First-principles data

A free-standing 2D crystal of aluminum gallium chloride (AlGaCl6) (C2) (1L) was studied in PBE0@PBE, where its E_vac − E_CBM equals 3.17 eV.

Within LDA, the chalcopyrite CuAlSe2 (110) surface (I-42d) (thickness t = 7.9 Å) is found to have an E_vac − E_CBM of 4.25 eV.

Within PET-MAD-S 1.6 (machine-learned potential), the (100) surface plane of lithium silver chloride (Li4AgCl5) (I4/mmm) (thickness t = 3.7 Å) is found to have a surface energy σ of 0.28 J m-2.

Within vdW-DF-cx, a neutral vacant Ta site in tantalum oxide (Ta2O5) (Cmmm) (28-atom simulation cell) (remark: doubtful: the moment doesn't fit the electron count, so bands are partly filled on this k-mesh) is found to have a calculated largest Eg near the Fermi energy of 1.129 eV and a calculated gap between the highest occupied and lowest unoccupied levels of 0.000 eV. In the lab, undoped Ta2O5 (phase not stated) shows a band gap of 3.9 eV.

Within PBEsol, magnesium zinc selenide (Mg3ZnSe4) (R-3m) is found to have a direction-averaged hole mass mh (harmonic mean) of 0.552 m0, a G_VRH of 41.06 GPa, a modulus of elasticity (Hill average) of 102.8 GPa, a single-crystal elastic constant C11 of 124.2 GPa and a single-crystal elastic constant C12 of 43.50 GPa.

Within r2SCAN, the beta-NiAl (110) surface (thickness t = 16.2 Å) is found to have a DOS within ~0.2 eV of EF of 0.469 states/eV per atom.

Ag4 Br1 Cl1 I2 (I4mm) was studied in vdW-DF-C09, where its calculated band gap equals 0.99 eV.

Within TPSS, a Li dopant on an Ag site in rock-salt AgCl (Fm-3m) (substitution level 1/16) (remark: doubtful: it includes the strain energy of another functional's geometry) is found to have a substitutional energy of -2.89 eV.

The (10-10) surface of PtNiTe2 (P-3m1) (14.5 Å film) was studied in PBE, where its DOS within ~0.2 eV of EF equals 0.654 states/eV per atom.

The (11-20) surface of ZnHgTe2 (R3m) (11.3 Å film) was studied in HSE06, where its calculated Eg^dir equals 1.526 eV.

the In (10-11) surface (R-3m) (thickness t = 8.6 Å) was studied in RPBE (remark: doubtful), where its DOS within ~0.2 eV of EF equals 0.504 states/eV per atom.

A neutral Al vacancy (next to 10 Al, 1 Cu and 1 Ta) in TaCuAl10 (P-1) (36-atom cell, from the pure elements) was studied in r2SCAN (remark: doubtful: it includes the strain energy of another functional's geometry), where its ΔEf equals 0.62 eV.

A Ca dopant on a Cs site in cesium cadmium fluoride (CsCdF3) (R-3m) (at a (111) biaxial strain of +3% (ordered structure's axes), site fraction 1/8) was studied in AM05 (remark: doubtful), where its net spin magnetic moment per cell equals 0.038 μB and its largest on-site spin moment equals 0.002 μB.

Within SevenNet-0 (machine-learned potential), Ge1 O4 Si1 (P21) is found to have an enthalpy of formation of -2.25 eV atom⁻¹.

Within RPBE, the (100) surface of In3Ga2P3As2 (Imm2) (4.1 Å film) is found to have an E_vac − E_CBM of 3.61 eV.

Within r2SCAN, GeSi5 (Cm) is found to have a unit-cell edge length a of 10.79 Å, a length of lattice vector b of 3.855 Å and a unit cell dimension c of 12.72 Å.